Simulation summary

| compound | system | functional | minimum O–Rh separation [Å] | q<sub>Bader</sub>(O solute) [e] | additional expansion perpendicular to the boundary plane vs. the clean boundary [Å] |
|---|---|---|---|---|---|
| O at the Σ9 (114)[1-10] symmetric tilt grain boundary in fcc Rh | interstitial, 3.26 solute atoms/nm² | r2SCAN | 1.98 | -0.86 | 0.29 |